When orthorhombic RbNaSe$_{3}$ (No. 36) is calculated with r²SCAN+rVV10, the volume is 29 Å^3/atom. We ran r²SCAN on tetragonal V$_{4}$MoSb$_{4}$ (No. 87) and found that its density of states at the Fermi energy including spin-orbit interaction is 0.87 per eV per atom. When monoclinic Y$_{4}$As$_{2}$PSe (No. 10) is calculated with r²SCAN, the mean imaginary part of the interband dielectric function from 800 to 2500 nm is 0.53. When rhombohedral RbLiGa$_{2}$H$_{8}$ (No. 148) is calculated with r²SCAN shifted to the HSE06 gap, the E$_{onset}$ (direct absorption, α = 1/μm) is 6.47 eV, the computed optical absorption onset relative to E$_{g}$ is 0.28 eV, the E$_{onset}$ (direct absorption, α = 10/μm) is 6.57 eV, the direct absorption coefficient at 589 nm is 0.00 per μm and the photovoltaic efficiency limit of a 0.5 μm film from direct optical transitions is 0.0 %. When LiPdAl2 (Fm-3m) is calculated with r²SCAN, the interband ε$_{2}$ at 0.5 eV is 9.3, the interband ε$_{2}$ at 0.75 eV is 8.4, the interband ε$_{2}$ at 1 eV is 8.8, the interband ε$_{2}$ at 1.25 eV is 5.6, the interband ε$_{2}$ at 1.5 eV is 2.2 and the interband ε$_{2}$ at 2 eV is 2.0. When monoclinic IrCu$_{2}$ (No. 12) is calculated with r²SCAN, the Ir 5d PDOS at E$_{F}$ (states/eV/Ir atom) is 0.96 and the Cu 3d PDOS at E$_{F}$ (states/eV/Cu atom) is 0.16. We ran r²SCAN on orthorhombic Sr$_{2}$Ni$_{5}$Cu$_{5}$ (No. 47) and found that its elastic modulus c$_{11}$ is 221 GPa, its elastic modulus c$_{12}$ is 83.1 GPa, its elastic modulus c$_{13}$ is 70.5 GPa, its elastic modulus c$_{22}$ is 171 GPa, its elastic modulus c$_{23}$ is 77.6 GPa and its elastic modulus c$_{33}$ is 165 GPa. When orthorhombic Sc$_{2}$ZrRh$_{3}$Ge$_{3}$ (No. 38) is calculated with r²SCAN, the bulk elastic modulus is 164 GPa. When rhombohedral ZrNb$_{3}$O$_{6}$ (No. 148) is calculated with r²SCAN, the B/G ratio is 2.26, the longitudinal wave speed c$_{L}$ is 6.53 km/s, the transverse wave speed c$_{T}$ is 3.44 km/s, the Debye velocity is 3.85 km/s, the T$_{D}$ is 475 K and the lower limit of lattice thermal conductivity is 1.3 W m⁻¹ K⁻¹. We ran r²SCAN on monoclinic Hf$_{5}$TiC$_{6}$ (No. 12) and found that its 5d orbital population per Hf atom (occupied states) is 2.8, its 3d orbital population per Ti atom (occupied states) is 2.6, its centre of gravity of the occupied Ti 3d states with respect to the Fermi energy is -2.72 eV, its 2p orbital population per C atom (occupied states) is 3.3 and its centre of gravity of the occupied C 2p states with respect to the Fermi energy is -2.86 eV. We ran r²SCAN on tetragonal GdFe$_{2}$B$_{2}$ (No. 139) and found that its intraband plasma frequency is 3.35 eV, its √⟨v_F²⟩ is 4.06 ×10⁵ m/s, its ρλ is 20.5 ×10⁻¹⁶ Ω m², its lowest free-carrier plasma energy is 3.23 eV, its plasma frequency along the direction where it is highest is 3.59 eV and its ρλ product along the best axis is 19.7 ×10⁻¹⁶ Ω m². We ran r²SCAN on tetragonal Sc$_{5}$GaSi$_{2}$ (No. 140) and found that its ρλ figure of merit along the worst transport axis is 46.3 ×10⁻¹⁶ Ω m² and its degree of transport spin polarisation is 8 %.